compound, case, method, average DOS within approximately ±0.4 eV of the Fermi level [states/eV per atom]
AlB2-type yttrium diboride, "Cl_B, 1 in 16", DFT (LDA), 0.280